Computed values

Q: What does r2SCAN give for Li3Pd2Ga3 [R3m]?
A: The shear elastic modulus is 33 GPa and the Young's modulus is 89 GPa.

Q: What does r²SCAN+U give for NaCu(SO₄)F [C2/c]?
A: The magnetic moment per atom is 0.00 μB/atom.

Q: What does r²SCAN+D4 give for HfSeS [P3m1]?
A: The crystallographic density Dx is 6.61 g/cm³ and the ΔE vs. competing phases is 2 meV atom⁻¹.

Task: estimate the r2SCAN result for BaSr₂Au₂ [P2₁/m].
Answer: crystallographic density Dx 6.48 g/cm³, ΔE vs. competing phases 27 meV atom⁻¹, cohesion energy 3.15 eV per atom and D(EF) 0.64 per eV per atom

Task: estimate the HSE06 result for aragonite-type LaBO₃.
Answer: calculated Eg (direct) 6.70 eV, calculated band gap including spin-orbit coupling 6.67 eV, crystallographic density Dx 5.31 g/cm³ and ΔE vs. competing phases -62 meV atom⁻¹
Measurements on LaBO3 (high-temperature monoclinic, P21/m) find a density of 5.06 g/cm³ (directly measured density).

Task: estimate the r2SCAN result for BaZnO2 [P3121].
Answer: crystallographic density Dx 5.79 g/cm³, ΔE vs. competing phases -11 meV atom⁻¹ and cohesion energy 4.54 eV per atom

Q: What does HSE06, on the structure from r²SCAN, of the electrons alone, at long wavelengths give for palmierite-type Ba3Nb2O8 [R-3m]?
A: The index of refraction calculated with HSE06 is 1.852 and the HSE06-calculated refractive-index anisotropy Δn is 0.031.

Q: What does DD-r²SCANH with spin-orbit coupling give for CdSeO₃ [Pnma]?
A: The minimum direct energy gap less the fundamental gap with the dielectric-dependent hybrid DD-r²SCANH is 0.15 eV.